Calculated properties

We ran PET-OMat-S (machine-learned potential) on RuTaCN (Amm2, no. 38) and found that its lowest optical phonon at the zone centre (negative if imaginary) is -89.98 cm⁻¹.

We ran DFT (r2SCAN) on ZnO (-3% biaxial strain in the (10-10) plane) and found that its lowest optical phonon at the zone centre (negative if imaginary) is 86.98 cm⁻¹.